crystal, case, method, "average dynamical charge of Yb, Born (transverse) [e]", "average dynamical charge of Zr, Born (transverse) [e]", "average dynamical charge of O, Born (transverse) [e]"
"ZrO2 with the monoclinic P21/c structure, Yb acceptors on 6.25% of the cation sublattice, O-site vacancies (1.56%) providing charge compensation", "fully relaxed, single Zr30Yb2O63 SQS", r2SCAN+rVV10, 3.85, 5.27, -2.63